Calculations on neutral Cu at an interstitial site in wolframite InTaO$_4$ (24-atom supercell, elemental reference states) with DFT-PBE yield an E$_{form}$ of 3.81 eV.

With WC, we obtain for ZrTa$_7$C$_8$ (space group P2/m) (remark: doubtful: it includes the strain energy of another functional's geometry) a ΔH$_f$ of -0.72 eV/atom.

With DFT-PBEsol, we obtain for the (10-11) surface of Li6TeO6 (space group R-3) (10.0 Å film) an electron affinity of 2.28 eV.

With MACE-MPA-0 (machine-learned potential), we obtain for a neutral Al monovacancy in wurtzite AlAs (36-atom supercell, Al-rich conditions) an E$_{form}$ of 3.57 eV.